DFT results

r2SCAN predicts that S trapped at a vacancy of N in TiAlN2 (I41/amd) (S next to 3 Al and 3 Ti and 2 N) (remark: not checked against measurements; the small cell strains the interstitial, raising its energy) has a binding energy of interstitial S to the vacancy (positive if they attract, without zero-point energy) of 6.42 eV and a binding energy of interstitial S to the vacancy (positive if they attract, with zero-point energy) of 6.42 eV.